Within r²SCAN+rVV10, hydroxylated monoclinic-phase HfO2(-111) with 2.3 terminal OH/nm² and 2.3 bridging OH/nm², after adsorbing 4.6 HF/nm² (1.31 nm² cell) (remark: a rebuilt layer, which a real surface needn't reach) is found to have a mean Bader charge of added H bonded to 1 O of 0.64 e and a r(H-O), average bond length for added H atoms bonded to 1 O of 0.979 angstrom.

initially unpassivated, dimerized germanium (100) in the buckled p(2×2) structure, after adsorbing 3.1 bromine atoms per nm² (1.28 nm² cell) was studied in r²SCAN+rVV10, where its mean Bader charge of added Br bonded to 1 Ge equals -0.45 e and its r(Br-Ge), average bond length for added Br atoms bonded to 1 Ge equals 2.322 angstrom.